Simulation summary

* OH-terminated amorphous SiO2 (4.1 OH nm⁻²), reaction Ru(tmm)(CO)3 → Ru(tmm)(CO)2* + CO (Ru(tmm)(CO)3 = tricarbonyl(trimethylenemethane)ruthenium) at a full inhibitor layer of (dimethylamino)trimethylsilane (bound by SiMe3(NMe2) + H* → SiC3H9* + C2H7N; 2.8 per nm²), less one molecule per cell,, 1.45 nm² supercell, gas pressure 10 Pa: transition-state theory on ωB97M-V//r²SCAN+rVV10 (remark: not checked against measurements; one patch of a glass that a learned potential made; the slab has a lower form; with estimated vibrations) base-10 logarithm of the per-site net rate in s⁻¹ at 150 °C, assuming no competing reactions -14.6, base-10 logarithm of the per-site net rate in s⁻¹ at 250 °C, assuming no competing reactions -12.2, base-10 logarithm of the per-site net rate in s⁻¹ at 350 °C, assuming no competing reactions -10.5
* non-crystalline Si3N4 with 4.3 surface NH2 and 4.3 surface NH per square nanometer, reaction N-H* + HfCp(NMe2)3 → N-Hf(C5H5)(NMe2)2* + HNMe2 (HfCp(NMe2)3 = (cyclopentadienyl)tris(dimethylamido)hafnium) at a full inhibitor layer of butanal (bound by butanal → C4H8O*; 0.9 per nm²), 1.16 nm² supercell, gas pressure 10 Pa: transition-state theory on ωB97M-V//r²SCAN+rVV10 (remark: not checked against measurements; its edge-sharing tetrahedra may be unusually reactive; one patch of a glass that a learned potential made; the slab has a lower form; with estimated vibrations) base-10 logarithm of the per-site net rate in s⁻¹ at 150 °C, assuming no competing reactions 1.1, base-10 logarithm of the per-site net rate in s⁻¹ at 250 °C, assuming no competing reactions 0.3, base-10 logarithm of the per-site net rate in s⁻¹ at 350 °C, assuming no competing reactions -0.4